First-principles data

1. tetragonal GaAlP₂ in P4̄m2: PBE single-crystal elastic constant C33 124.6 GPa, single-crystal elastic constant C44 62.21 GPa, Hill-averaged Poisson ratio 0.244, empirically estimated Vickers hardness 7.401 GPa, speed of sound (longitudinal, polycrystalline) 6.776 km/s, aggregate shear-wave velocity V_S 3.941 km/s